DFT results

bare Si(100), with buckled dimers (p(2×2)), reaction SiCl4 → SiCl3* + Cl* (dissociative adsorption), simulation box cross-sectional area: 1.18 nm2 by r²SCAN+rVV10 (remark: this method missed its lab check on barriers) → reaction barrier with respect to the adsorbed initial state 0.25 eV, transition state energy ETS referenced to the non-interacting reactants -0.19 eV, reverse barrier height 2.09 eV, overall activation energy (maximum energy increase from any state to any later state) 0.25 eV
α-cristobalite SiO2(101) with 4.9 single silanols per nm², reaction O-SiH(NMe2)2* + NH2 → O-Si(NMe2)2* + NH3 (hydrogen abstraction by a radical; following O-H* + SiH(NMe2)3 → O-SiH(NMe2)2* + HNMe2; the grafted Si is bonded to one O of the surface), 1.63 nm² cell by HSE06-D3(BJ)//r²SCAN+rVV10 with a ωB97M-V cluster correction (remark: not checked against measurements; depends by tenths of an eV on whether the radical is hydrogen-bonded; depends on whether the radical takes a hydrogen bond) → reaction barrier with respect to the adsorbed initial state 0.18 eV, transition state energy ETS referenced to the non-interacting reactants -0.13 eV, reverse barrier from the adsorbed products 1.00 eV, overall Ea (max. rise from any state to a later state, incl. desorption) 0.54 eV
H-terminated Si(001)-(2×1) apart from the reaction site, with one Ge atom in the nearest equivalent top-layer site not bonded to the reaction site, reaction Cl* + H* → HCl(g) (recombinative desorption) at the two atoms of one dimer (Si-Cl and Si-H), slab model with a 2.36 nm² lateral cell by HSE06-D3(BJ)//r²SCAN+rVV10 with a CCSD(T) cluster correction (remark: r2SCAN+rVV10 missed its lab check on barriers; a lower path may exist; no saddle was found) → reaction barrier 2.99 eV
β-Si3N4(0001) with 6.0 OH and 6.0 NH per nm², reaction O-H* + MoCp2H2 → O-MoH2(C5H5)* + CpH (MoCp2H2 = bis(cyclopentadienyl)dihydridomolybdenum), 1.50 nm² cell by ωB97M-V//r²SCAN+rVV10 (remark: r2SCAN+rVV10 missed its lab check on barriers; the slab has a lower form) → reaction barrier from the adsorbed state 1.98 eV, ΔETS (vs. separated reactants) 1.02 eV